1. Mg₁₀Pd₉Au₂ [I4/mmm], face: (0 0 1), rich: Mg: DFT (r2SCAN) E_surf of the most favourable (001) termination at the Mg-rich extreme 1.02 J/m^2